{"compound": "monoclinic AlGaO₃", "system": "under biaxial strain of +0.75% in the (001) plane", "method": "DFT-PBEsol", "V/N [Å³/atom]": 10}
{"compound": "molybdenum(IV) telluride", "system": "sheet, in-plane ε_xx = ε_yy = +1%", "method": "DFT-PBE", "ionization potential (IP) [eV]": 4.9}
{"compound": "Ba2ZrRuO6", "space_group": "C2/m", "method": "DFT-PBE", "V/N [Å³/atom]": 14}
{"compound": "beta-MgPd₃", "space_group": "Pm3̄m, No. 221", "method": "DFT-PBEsol", "mean density of states in a window of roughly ±0.2 eV centred on E_F [states/eV per atom]": 0.996}
{"compound": "lithium cesium chromate", "space_group": "F4̄3m, No. 216", "system": "(111) biaxial strain, ε_∥ = +3%, ε_⊥ = 0", "method": "DFT-PBE", "remark": "doubtful", "direction-averaged hole mass m_h (harmonic mean) [m_e]": 2.962}
{"compound": "TiPtN₂", "space_group": "R3̄m, No. 166", "system": "under an applied pressure of 15 GPa", "method": "DFT-PBEsol", "calculated VBM–CBM gap [eV]": 0.0}
{"compound": "Zn₂Cd₅SSe₆", "space_group": "R3m, No. 160", "system": "(101̄0) biaxial strain, ε_∥ = +4.5%, ε_⊥ = 0", "method": "DFT-PBE", "calculated VBM–CBM gap [eV]": 0.5}
{"compound": "MnFeCo3Ni3", "space_group": "R-3m", "system": "-0.75% biaxial strain in the (0001) plane", "method": "MACE-MPA-0 (machine-learned potential)", "V/N [Å³/atom]": 11}
{"compound": "InS", "system": "sheet", "method": "DFT-PBE", "in-plane ⟨Y_2D⟩ [N/m]": 53.86}
{"compound": "AlIn₂N₃", "space_group": "P3̄m1, No. 164", "system": "under an applied pressure of 8 GPa", "method": "WC", "remark": "doubtful", "direction-averaged hole mass m_h (harmonic mean) [m_e]": 0.669}
{"compound": "Ni₃LaSi₂", "space_group": "Imma, No. 74", "method": "DFT-PBE", "magnetization M [Bohr magnetons per atom]": 0.0}
{"compound": "InB₅AsSb₅", "space_group": "Cm, No. 8", "method": "PET-OMAD-S (machine-learned potential)", "remark": "without LO-TO splitting", "highest Γ-point phonon frequency [cm-1]": 614}
{"compound": "LiBiI4", "space_group": "Imma", "system": "+0.5% biaxial strain in the (001) plane", "method": "PET-OMat-S (machine-learned potential)", "V/N [Å³/atom]": 41}
{"compound": "NiPdCoFe", "space_group": "Pmmm, No. 47", "method": "DFT-PBEsol", "mean density of states in a window of roughly ±0.2 eV centred on E_F [states/eV per atom]": 0.727, "near-E_F spin polarization [%]": -61.23, "maximum local spin moment [μB]": 2.850}
{"compound": "BiLaCs", "space_group": "I4/mmm, No. 139", "method": "MACE-MPA-0 (machine-learned potential)", "V/N [Å³/atom]": 47}
{"compound": "ZrSi", "space_group": "Pnma", "system": "on the lattice of TiSi", "method": "DFT (r2SCAN)", "mean density of states in a window of roughly ±0.2 eV centred on E_F [states/eV per atom]": 0.199}